Computed values

crystal & case & method & remark & ⁶⁷Zn quadrupole coupling constant (C_Q) [MHz] & asymmetry parameter of the nuclear quadrupole interaction \\
\hline
amorphous In-Zn-O with In:Zn = 1:5 & Zn atom (bonded to 4 O; 3.73 Å from the defect) at interstitial H (charge -1; as H on metal; nearest metals Zn at 1.6 Å, Zn at 1.8 Å, Zn at 2.2 Å, Zn at 3.3 Å and Zn at 3.3 Å) & r²SCAN & such values missed their lab check; a learned potential made the glass; usually not the lowest form at this charge; includes a lasting rearrangement of the glass; the sign means little, as η is near 1 & -18.0 & 0.97 \\